Calculated properties

When PaGaBr6 [#12] is calculated with HSE06, the calculated least direct gap is 2.41 eV, the calculated band gap with spin-orbit coupling is 2.17 eV and the calculated least direct gap with spin-orbit coupling is 2.22 eV.